{"compound": "Ca2Ni6P5", "space_group": "I4/mmm", "system": "+3% uniaxial strain along [001]", "method": "MACE-MPA-0 (machine-learned potential)", "E_strained − E_unstrained [meV atom⁻¹]": 4.750, "uniaxial stress (tension positive) [GPa]": 3.333}
{"compound": "ordered Ga0.5Al0.5P", "space_group": "P3m1", "system": "+1.5% axial strain in the [11-20] direction", "method": "PET-OMat-S (machine-learned potential)", "E_strained − E_unstrained [meV atom⁻¹]": 1.786, "uniaxial stress (tension positive) [GPa]": 1.821}
{"compound": "In6Se5S", "system": "two-dimensional (2D) nanosheet, uniaxial ε = -2% along the shortest lattice translation", "method": "GGA-PBEsol", "electron band mass [mₑ]": 0.19}
{"compound": "Ag2SiO3", "space_group": "Cmcm", "method": "HSE06@PBE", "calculated VBM–CBM gap [eV]": 2.33}
{"compound": "MgHgZn2S4", "space_group": "P3m1", "system": "(0001) biaxial strain, ε_∥ = +2.4%, ε_⊥ = 0", "method": "HSE06@PBE", "calculated minimum direct band gap [eV]": 1.790}
{"compound": "Co4GeBi", "space_group": "P-6m2", "method": "DFT-LDA", "remark": "doubtful: it includes the strain energy of another functional's geometry", "ΔE_f [eV per atom]": 0.25}
{"compound": "rock salt TiC", "space_group": "Fm-3m", "system": "at p = 2 GPa", "method": "MS2", "density of electronic states g(E) within roughly 0.2 eV on either side of the Fermi level [states/eV per atom]": 0.131}
{"compound": "MgTiO3", "system": "two-dimensional (2D) nanosheet", "method": "r²SCAN+rVV10", "IP [eV]": 5.40}
{"compound": "ordered ZnS0.5Se0.5", "space_group": "P3m1", "system": "(0001) biaxial strain, ε = -0.8%", "method": "GGA-PBEsol", "calculated VBM–CBM gap [eV]": 1.42}
{"compound": "cubic BaTiO3", "space_group": "Pm-3m", "system": "started as Pmmm", "method": "AM05", "calculated VBM–CBM gap [eV]": 1.77, "experimental value": "band gap = 3.41 eV (thermal gap from high-temperature equilibrium conductivity (above 600 C), conductivity minimum vs PO2)"}
{"compound": "CSi7", "space_group": "P-43m", "method": "DFT-LDA", "density of electronic states g(E) within roughly 0.2 eV on either side of the Fermi level [states/eV per atom]": 0.059, "shear modulus (VRH average) [GPa]": 77.53, "Hill Young's modulus E_H [GPa]": 189.7, "c11 [GPa]": 193.1, "c12 [GPa]": 75.11, "c44 [GPa]": 93.09}
{"compound": "MgIn2HfO6", "space_group": "P-3m1", "system": "+2.25% axial strain in the [11-20] direction", "method": "r²SCAN+D3(BJ)-ATM", "remark": "doubtful", "hole effective mass (harmonic mean over directions) [mₑ]": 1.958}